DFT results

We ran SCAN on BaGe3Si [I4mm] and found that its average DOS within approximately ±0.2 eV of the Fermi level is 0.380 states/eV per atom.